According to hybrid DFT (HSE06), hexagonal La-Zn-Al compound La2Zn3Al6 (P-62m, no. 189) (remark: doubtful: it includes the strain energy of another functional's geometry) has a ΔEf of -0.42 eV atom⁻¹.